Computed values

EtSH adsorbed on Co(0001), with a full layer of H in fcc hollows, adsorbed without dissociation, 1.19/nm² by r2SCAN+rVV10 → minimum nonbonded H(ads)···Co(surf) distance 2.87 Å